Simulation summary

Compound & Space group & Theory & N(E) within ~0.2 eV of EF [states/eV per atom] & Fermi-surface average of vF [10⁵ m/s] \\
\hline
NaGaSeTe & P4mm & AM05 & 0.368 & 7.380 \\